DFT results

rev-vdW-DF2 predicts that PH3 adsorbed on bare Pd(111) (coverage 0.95 per nm², intact) has a shortest bond from adsorbate P to surface Pd of 2.44 Å.